Formula & Space group & Functional & Remark & Zone-center TO phonon frequency [cm^-1] \\
\hline
ZnCo2O4 & Fd-3m & r2SCAN+rVV10 & the highest polar mode's & 673 \\
tetragonal BiOBr & P4/nmm, #129 & PBE & it relaxed far from the starting structure; the highest polar mode's & 464 \\
spinel CdCr$_{2}$O$_{4}$ & Fd$\bar{3}$m, #227 & LDA & the highest polar mode's & 602 \\
LiV$_{3}$O$_{8}$ & P2$_{1}$/m, #11 & r2SCAN+rVV10 & the highest polar mode's & 1051 \\